Simulation summary

1. V$_2$AgO$_6$(100) surface [P-1], 10.4-Å-thick slab: PBEsol+SOC (remark: doubtful) surface energy 0.40 J/m2
2. Al$_4$N$_2$PAs [R3m], neutral P antisite on the As site, 32-site supercell: r2SCAN meta-GGA density of states within about 0.4 eV of the Fermi level 0.066 states/eV per atom
3. CoPd$_2$Ni$_5$ [Immm]: DFT (PBEsol) energy of formation 0.07 eV/atom
4. ordered Ta$_{1.5}$Nb$_{1.5}$Pt [R32]: DFT (PBEsol) elastic constant C33 325.5 GPa, elastic constant C44 125.1 GPa, Poisson's ratio (Hill average) 0.316, longitudinal speed of sound in a polycrystal 4.936 km/s, transverse speed of sound in a polycrystal 2.559 km/s, elastic Debye temperature 332.2 K
5. ScAgTiS$_4$ [Imma], Ga dopant on a Ti site, 1/4 substitution: HSE06 hybrid DFT computed widest gap near the Fermi level 0.762 eV, computed gap between filled and empty levels 0.000 eV
6. BaAgInP$_2$ [C2/m], neutral P vacancy (3-fold site), 30-atom supercell, referenced to the pure elements: HSE06 hybrid DFT (remark: doubtful: it includes the strain energy of another functional's geometry) defect formation energy 1.60 eV
7. MnCo$_4$Pd(110) surface [P2/m], 6.6-Å-thick slab: DFT (PBEsol) mean distance to the nearest neighbour 2.384 Å, distance between the film's outermost nuclei 5.442 Å, shortest distance between two atoms 2.289 Å
8. Na$_2$LiScCl$_6$ [R3], neutral Li antisite on the Sc site, 40-site supercell: HSE06 hybrid DFT computed gap between filled and empty levels 2.464 eV
9. IrIn$_6$ [P4/mmm], Ni dopant on an Ir site, 1/4 substitution: r2SCAN meta-GGA density of states within about 0.4 eV of the Fermi level 0.452 states/eV per atom
10. HfTaTi$_2$Se$_8$ [C2/m], two-dimensional crystal, 1L nanosheet: rev-vdW-DF2 density of states within about 0.2 eV of the Fermi level 0.426 states/eV per atom
11. Sc$_2$Ni$_2$Si(010) surface [C2/c], 5.0-Å-thick slab: AM05 computed band gap 0.00 eV
12. TiNb$_2$Ga$_2$, (100)-oriented film, around 14 Å in thickness, indices relative to the ordered structure's axes, outermost Ga exchanged for In: DFT (PBEsol) density of states within about 0.2 eV of the Fermi level 0.942 states/eV per atom, spin polarisation near the Fermi level -8.97 %, largest spin moment on one atom 0.280 μB
13. Bi$_2$Al$_4$O$_9$ [Pbam], Ag dopant on an Al site (4-fold site), 1/8 substitution: DD-r²SCANH computed widest gap near the Fermi level 2.627 eV, computed gap between filled and empty levels 2.183 eV
14. PdAu$_6$Sn [P-6m2], Pb dopant on a Sn site, 1/6 substitution: DFT (PBEsol) density of states within about 0.4 eV of the Fermi level 0.330 states/eV per atom
15. IrGe$_4$ [P3$_1$21]: SCAN density of states within about 0.4 eV of the Fermi level 0.218 states/eV per atom
16. Nb$_8$Ir(001) surface [Fmmm], 13.7-Å-thick slab: HSEsol (remark: doubtful: it includes the strain energy of another functional's geometry) surface energy 2.83 J/m2
17. TaNb$_2$Si$_2$ [P4/mbm], neutral Ta vacancy, 30-site supercell: DFT (PBEsol) density of states within about 0.4 eV of the Fermi level 0.456 states/eV per atom
18. PdTa$_2$Te$_6$ [C2/m]: optB88-vdW density of states within about 0.4 eV of the Fermi level 0.300 states/eV per atom
19. ScHf2B6 [P-31m], neutral Sc-on-Hf antisite, 27-atom cell: revTPSS (remark: doubtful) density of states within about 0.4 eV of the Fermi level 0.206 states/eV per atom
20. Zr$_4$Co$_7$Ge$_6$ [Im-3m], Sb dopant on a Ge site, 1/12 substitution: DFT (PBEsol) density of states within about 0.4 eV of the Fermi level 0.602 states/eV per atom
21. LiBa$_2$Sr$_2$Bi$_3$O$_{12}$ [Fmmm]: MACE-MPA-0+D3(BJ) (machine-learned potential) energy of formation -2.01 eV/atom
22. Mg$_2$Rh [Cmcm]: HSE06 hybrid DFT density of states within about 0.4 eV of the Fermi level 0.234 states/eV per atom
23. Mg$_4$PdPtH$_8$ [Cmmm]: SCAN (remark: doubtful: it includes the strain energy of another functional's geometry) energy of formation -0.32 eV/atom
24. tin disulfide [R-3m], two-dimensional crystal, 3-layer: LDA (VWN) computed band gap 1.41 eV; vs experiment: SnS2 (P-3m1): band gap 2.27 eV (monolayer)